r²SCAN+rVV10 run on (0001)-oriented wurtzite Al0.67Sc0.33N between short-circuited tantalum-terminated TaC(111) electrodes, 8 cation monolayers, zigzag-chain minority-cation order, rs-TaC epitaxially strained to the film, abrupt interfaces, single-domain state, values for the interface that P points away from (remark: not checked against measurements) finished: number of contacts from film N to electrode Ta, normalized by interface area = 10.9 per nm², minimum N(film)–Ta(electrode) interatomic distance d_min = 2.07 angstrom, average N–Ta contact length (N in the film, Ta in the electrode) = 2.12 angstrom, number of contacts from film Sc to electrode Ta, normalized by interface area = 10.9 per nm², minimum Sc(film)–Ta(electrode) interatomic distance d_min = 3.14 angstrom, average Sc–Ta contact length (Sc in the film, Ta in the electrode) = 3.15 angstrom